rock-salt strontium sulfide (space group Fm3̄m, #225), neutral missing strontium atom, 32-atom cell
functional: r2SCAN
average outward relaxation of the first-neighbor shell around the defect: 0.108 angstrom
maximum host-atom displacement Δr_max: 0.108 angstrom

Be₂CdZn₂Se₅ (space group R3m, #160), neutral missing cadmium atom, 40-atom cell
functional: r2SCAN
average outward relaxation of the first-neighbor shell around the defect: -0.256 angstrom
maximum host-atom displacement Δr_max: 0.308 angstrom